SrAu3Sn2 (space group C2/m), (001) surface, 13.2 Å film by r2SCAN → work function 3.54 eV
MgRh2Si (space group Cmcm), (001) surface, 10.5 Å film by HSE06 → work function 3.86 eV
tetragonal Ge2 La1 Rh1 Zn1 (space group I-4m2), (1 0 0)-oriented surface, 8.3 Å thick by r2SCAN → work function 3.60 eV
hexagonal Ba1 Cu2 Si1 (space group P63/mmc), (10-10)-oriented surface, 10.7 Å thick by HSE06 → work function 2.73 eV
Fe3Pt2Ni (space group C2/m), (100) surface, 6.4 Å film by r2SCAN → work function 4.93 eV
orthorhombic O4 Ti1 V1 (space group Pmma), (0 0 1)-oriented surface, 9.4 Å thick by PBEsol → work function 4.69 eV
Ir1 Te5, (010)-oriented slab, slab thickness of about 8 Å by PBEsol → work function 4.77 eV
tetragonal Al1 Fe2 (space group I4/mmm), (1 0 0)-oriented surface, 5.7 Å thick by r²SCAN+rVV10 → work function 3.82 eV
CsCl-type LaTl (space group Pm-3m), (1 1 0)-oriented surface, 11.1 Å thick by LDA → work function 3.24 eV
tetragonal Al1 Au2 Pd2 (space group I4/mmm), (0 0 1)-oriented surface, 9.0 Å thick by HISS → work function 4.82 eV
Hf1 Pt2 Sc1 Sr1, (100)-oriented slab, ~9 Å thick, outermost Pt replaced by Ni by HSE06 (remark: doubtful: this k-mesh is coarse for a metal) → work function 3.12 eV
monoclinic Ag1 Zn4 (space group C2/m), (1 1 0)-oriented surface, 10.5 Å thick by HLE17 → work function 4.64 eV
cubic In2 N1 Ti6 (space group Fm-3m), (1 1 1)-oriented surface, 9.5 Å thick by PBEsol → work function 4.56 eV
hexagonal As1 C2 Hf4 In1 (space group P-6m2), (11-20)-oriented surface, 5.0 Å thick by r2SCAN → work function 3.80 eV
cubic Po1 Se3 (space group Im-3m), (0 0 1)-oriented surface, 8.8 Å thick by r2SCAN → work function 4.45 eV
rhombohedral Al1 Cu1 Mo2 Ru4 (space group R-3m), (11-20)-oriented surface, 4.3 Å thick by r²SCAN+D3(BJ)+SOC → work function 4.85 eV
tetragonal Ag5 Pt1 (space group P4/mmm), (1 1 0)-oriented surface, 8.0 Å thick by rMS-RPBEl → work function 4.25 eV
tetragonal S1 Si1 Y2 (space group I41/amd), (1 0 0)-oriented surface, 11.2 Å thick by HSE06 → work function 3.78 eV
Ir8 Ru1, (110)-oriented slab, t_film ≈ 12 Å, surface ∥ parent {100}_cubic, outermost Ir → Au by PBEsol → work function 5.28 eV
Ge2 Se1 Te1, Br_Se center in a sheet, +0.75% in-plane biaxial strain, 25% Br doping by HSE06 (remark: doubtful) → work function 3.14 eV
trigonal Al2 Hf2 Ni3 Pd1 (space group P3m1), (11-20)-oriented surface, 6.1 Å thick by r2SCAN → work function 4.45 eV
rhombohedral Ir1 Pt3 Sb8 (space group R-3), (0001)-oriented surface, 3.7 Å thick by MS-B86bl → work function 4.46 eV
SrCa2Zn2 (space group Cmmm), (100) surface, 8.8 Å film by PBEsol+D3(BJ) → work function 2.79 eV
tetragonal Cl1 Ni1 O3 Sr2 (space group P4/nmm), (1 0 0)-oriented surface, 3.8 Å thick by r²SCAN+rVV10 (remark: doubtful) → work function 5.33 eV